Computed values

| crystal | symmetry | method | remark | formation energy [eV/atom] | lab value |
|---|---|---|---|---|---|
| ordered W0.5Mo0.5 | Cmmm, orthorhombic | DFT-PBEsol | - | 0.0 | - |
| AlB3N3P | P3m1 | PBE+D3(BJ) | - | -0.8 | - |
| Mn3SeO6 | R3, rhombohedral | DFT-PBEsol | - | -1.3 | - |
| La2ScIn9 | P-3m1, trigonal | DFT-r2SCAN | doubtful: it includes the strain energy of another functional's geometry | -0.5 | - |
| β-LiAsSe2 | - | DFT-PBE | - | -0.6 | - |
| SbNbH8 | Cmmm, orthorhombic | PET-MAD-S 1.6 (machine-learned potential) | doubtful: it includes the strain energy of another functional's geometry | 0.4 | - |
| NbTiN | Pmn2_1, orthorhombic | DFT-PBE | - | -1.1 | - |
| PbNbAsO6 | P312, trigonal | DFT-r2SCAN | - | -1.9 | - |
| Pb2LaTaO6 | P4/mmm, tetragonal | DFT-PBE | - | -2.0 | - |
| SiC (silicon carbide) | P3m1, trigonal | DFT-PBEsol | - | -0.3 | SiC (β, cubic, F-43m): formation enthalpy -65.3 kJ/mol (298 K) |
| SnPb4SeTe4 | R3m, rhombohedral | MACE-MPA-0 (machine-learned potential) | doubtful: it includes the strain energy of another functional's geometry | -0.4 | - |
| ordered Hg0.2Zn0.8S | R3m, rhombohedral | r²SCAN+rVV10 | doubtful: it includes the strain energy of another functional's geometry | -0.8 | - |